{"formula": "H₂ adsorbate on Ir(111) precovered with ethylcyclopentadienyl at an areal density of 2.5 nm⁻²", "case": "1.61 nm² of surface per periodic cell", "xc": "rev-vdW-DF2", "remark": "it may split as it lands", "r(H–H) within the adsorbate [Å]": 0.76}
{"formula": "H2 adsorbed on Mo(321) precovered with 10.8 F per nm²", "case": "1.11 nm² cell", "xc": "rev-vdW-DF2", "r(H–H) within the adsorbate [Å]": 0.75}